First-principles data

DFT (LDA) run on tetragonal MgZrZn intermetallic (P4/nmm) finished: D(E) averaged from about 0.2 eV below to about 0.2 eV above EF = 0.581 states/eV per atom
DFT (r2SCAN) run on Ni4InGe3 (Im-3m), on the lattice of Ni4AlGe3 finished: D(E) averaged from about 0.2 eV below to about 0.2 eV above EF = 0.374 states/eV per atom, max. atomic spin moment ms = 0.000 μ_B
DFT (PBEsol) run on tetragonal HfTiMoCu intermetallic (P4mm) finished: D(E) averaged from about 0.2 eV below to about 0.2 eV above EF = 0.895 states/eV per atom, mean Fermi velocity ⟨vF⟩ = 3.490 10⁵ m/s, G_Hill = 53.32 GPa, VRH Young's modulus = 143.2 GPa, elastic constant C11 = 241.7 GPa, elastic constant C12 = 128.2 GPa
MS0 run on orthorhombic As₃Sc₄Te (Cmmm) finished: D(E) averaged from about 0.2 eV below to about 0.2 eV above EF = 0.257 states/eV per atom
hybrid DFT (HSE06) run on ZrPt2Ge3 (Pm) finished: D(E) averaged from about 0.2 eV below to about 0.2 eV above EF = 0.402 states/eV per atom
WC run on V5Mo (C2/m) finished: D(E) averaged from about 0.2 eV below to about 0.2 eV above EF = 1.439 states/eV per atom
AM05 run on cubic Ta₂WRu intermetallic (Fm-3m) finished: D(E) averaged from about 0.2 eV below to about 0.2 eV above EF = 0.409 states/eV per atom, mean Fermi velocity ⟨vF⟩ = 3.794 10⁵ m/s
DFT (r2SCAN) run on BaPdSb (P-6m2), on the lattice of BaPdAs finished: D(E) averaged from about 0.2 eV below to about 0.2 eV above EF = 0.518 states/eV per atom, mean Fermi velocity ⟨vF⟩ = 5.393 10⁵ m/s, free-carrier plasma energy averaged over all directions = 4.531 eV, intraband plasma energy for polarisation parallel to the basal plane = 5.450 eV, Drude plasma frequency for light polarized along c = 1.474 eV, mean ρ0 × λ over crystal directions = 17.91 10⁻¹⁶ Ω m²